RuCo2Cu (I-4m2, no. 119) by PBEsol (remark: doubtful) => density of states N(E) averaged over approximately E_F ± 0.4 eV 1.470 states/eV per atom, near-E_F spin polarization -3.30 %, highest spin moment of any atom 0.774 Bohr magnetons
TaNb6Pd (I4/mmm, no. 139), neutral Nb antisite on the Pd site (NbPd), 32-atom supercell, referenced to the pure elements by PBEsol => ΔE_f 0.21 eV
Zr2AlSi2 (C2/c, no. 15), (010) face, film thickness 10.4 Å by rMS-RPBEl => work function 3.60 eV
Pt2CuIn4 (R-3m, no. 166) by PBEsol => lowest q = 0 optical phonon frequency ν_opt (minus sign if imaginary) 55.38 1/cm
V5Mn6Al (Immm, no. 71) by r²SCAN+rVV10 (remark: doubtful) => density of states N(E) averaged over approximately E_F ± 0.4 eV 0.443 states/eV per atom, near-E_F spin polarization 25.67 %, highest spin moment of any atom 2.723 Bohr magnetons
Heusler FeCo2Ge, substitutional Ni on the Fe site (NiFe), 25% Ni-doped by r2SCAN => density of states N(E) averaged over approximately E_F ± 0.4 eV 0.439 states/eV per atom, near-E_F spin polarization -28.89 %, cell spin magnetic moment 21.64 Bohr magnetons, highest spin moment of any atom 3.129 Bohr magnetons
SrPtIn (P-62m, no. 189), (10-10) face, film thickness 19.7 Å by HSE06 => theoretical band gap E_g 0.00 eV
TiAg2Ga (P4/mmm) by PBEsol => density of states N(E) averaged over approximately E_F ± 0.4 eV 0.669 states/eV per atom, near-E_F spin polarization -1.79 %, highest spin moment of any atom 0.758 Bohr magnetons
RhCuAl2 (Fm-3m, no. 225), substitutional Pb on the Al site (PbAl), site fraction 1/16 by r²SCAN+SOC => density of states N(E) averaged over approximately E_F ± 0.4 eV 0.357 states/eV per atom
SrAgCrSe3 (P21/m, no. 11), substitutional Cu on the Ag site (CuAg), site fraction 1/4 by PBEsol+DMFT => largest screened d-shell local moment in the paramagnetic phase 3.257 Bohr magnetons, largest instantaneous d-shell magnetic moment 3.451 Bohr magnetons
SrYPb6 (Fm-3m, no. 225) by r2SCAN => volume per atom 29.9 A^3/atom
MoRhP (Pnma), (010) surface, 5.8 Å film by HSE06 (remark: doubtful: it includes the strain energy of another functional's geometry) => surface energy 2.57 J m-2
CsCdBr2Cl (P4/mmm, no. 123) by r2SCAN (remark: doubtful) => hole effective mass (harmonic mean over directions) 0.538 m0
YSO (Cmce, no. 64), (110) face, film thickness 10.2 Å by HISS+SOC => electron affinity (EA) 1.79 eV
orthorhombic silicon diselenide (Ibam, no. 72), substitutional Pd on the Si site (PdSi), site fraction 1/16 by GW (G0W0 from r²SCAN) (remark: doubtful) => theoretical largest energy gap near the Fermi level 1.852 eV; vs observed: undoped SiSe2 (phase not stated): band gap = 2.4 eV
zinc selenide (Pmmn, no. 59), (100) face, film thickness 6.0 Å by PBEsol => ionization potential (IP) 5.89 eV; vs observed: ZnSe (F-43m): ionisation energy = 6.76 eV